DFT results

WC predicts that Zn3Sn (space group Pm-3m, no. 221) (at the lattice parameters of SnNi3) has a calculated band-gap energy of 0.0 eV.